Ga4 Hg1 Sb4 Te1 (space group No. 44) by r2SCAN+rVV10 -> E_form -0.19 eV per atom
ordered Hg₀.₂₅Zn₀.₇₅O (space group No. 31), Cu interstitial (Cuᵢ) by r²SCAN (remark: may include the filling of a band, with the framework broken) -> single-atom copper binding energy in the host -1.08 eV
Na1 O8 U3 (space group No. 189) by r²SCAN -> mass density 8.29 g cm⁻³, signed distance to the hull of all other phases (positive above) 18 meV/atom, cohesive energy per atom 6.70 eV per atom
In1 Nd2 Ni2 (211) (space group No. 127), spin polarisation off by r²SCAN -> E_vac − EF 3.34 eV
Zn2ScSbO6 (space group R3) by derived from HSE06, and from the study of doping limits (r2SCAN, against HSE06's band edges) -> energy difference between the n-type and p-type doping limits 1.34 eV
F7 Y1 Zr1 (space group No. 4) by r²SCAN -> E_form -4.22 eV per atom
As2 Cu1 Pr1 (102) (space group No. 129) by r²SCAN (remark: on (102), nearest to As and Pr) -> ΔE‡_diss(H₂*, r²SCAN) 0.61 eV, ΔE‡_diss from H₂(g) (r²SCAN) 0.464 eV, r2SCAN final-state (FS) energy of H₂ split into neighbouring adsorbates -0.12 eV, transition-state energy ETS for dissociative adsorption of H₂ (r²SCAN) 0.46 eV
N5 Ti1 Y4 (space group No. 139) by r²SCAN -> shear modulus G 133 GPa, E 319 GPa
Co2 La2 Mg1 (061) (space group No. 65) by PBEsol -> γ_surf 0.85 J m⁻²
Bi2Te2O5(TeO3)2 (space group P21/c) by r²SCAN -> electron DOS mass 2.41 m_e, density of states effective mass of holes mdh 5.57 m_e, smallest vertical gap to the next band up among states near the conduction band edge 0.00 eV, electron effective mass in the lightest direction 0.81 m_e, electron effective mass in the heaviest direction 5.76 m_e, magnitude of the exchange splitting of the conduction band edge 0.00 eV
BeCdGe2P4 (space group I-42m) by r²SCAN -> V/N 19.8 Å3/atom
Ga3SiCN3 (space group Pmn21) by r2SCAN, averaged at 300 K, over all directions -> average hole effective mass 1.02 m_e